DFT results

Compound	Symmetry	Case	Method	Result
In4Ga2N5As	P3m1	-	DFT (PBEsol)	lowest optical phonon at the zone centre (negative if imaginary) 22.43 cm⁻¹
AgAlSe2 (silver aluminum selenide)	P4_2/m	-	DFT (PBEsol)	lowest optical phonon at the zone centre (negative if imaginary) 28.31 cm⁻¹
MgSe2 (magnesium selenide)	R-3m	(0001)-plane biaxial strain: +3.6%, cell clamped out of plane	DFT (r2SCAN)	lowest optical phonon at the zone centre (negative if imaginary) 85.55 cm⁻¹
CuSnBi	F-43m	at 1.5 GPa	PET-OMAD-S (machine-learned potential)	lowest optical phonon at the zone centre (negative if imaginary) 92.28 cm⁻¹
Ti5Ru	Cmmm	-	hybrid DFT (HSE06)	lowest optical phonon at the zone centre (negative if imaginary) 119.4 cm⁻¹
CdSb2	I4122	-	PET-OMat-S (machine-learned potential)	lowest optical phonon at the zone centre (negative if imaginary) 26.52 cm⁻¹
intermetallic HfNb3Sn2	Amm2	-	DFT (r2SCAN)	lowest optical phonon at the zone centre (negative if imaginary) 84.40 cm⁻¹
WC-type NbN	P-6m2	-3% uniaxial deformation along [11-20]	DFT (r2SCAN)	lowest optical phonon at the zone centre (negative if imaginary) 526.5 cm⁻¹
PtAsO2F6	Cmmm	-	HSE06+D3(BJ)	lowest optical phonon at the zone centre (negative if imaginary) -503.7 cm⁻¹
Ge3Si2	I4_1/amd	-	MACE-MPA-0 (machine-learned potential)	lowest optical phonon at the zone centre (negative if imaginary) 69.17 cm⁻¹
Fr2TlInCl6 (francium thallium indium chloride)	Fm-3m	-	DFT (PBEsol)	lowest optical phonon at the zone centre (negative if imaginary) -27.66 cm⁻¹; mean electronic relative permittivity 3.562; long-wavelength refractive index (mean over directions) 1.887; birefringence (extraordinary less ordinary index) 0.000
ScAu2Sb	I4/mmm	-	DFT (PBEsol)	lowest optical phonon at the zone centre (negative if imaginary) 55.43 cm⁻¹; resistivity from phonons at 300 K (in the basal plane) 26.66 μΩ cm; resistivity from phonons at 300 K (along c) 15.60 μΩ cm; electron-phonon coupling constant λ 0.602; electrons' mean free path at 300 K 6.136 nm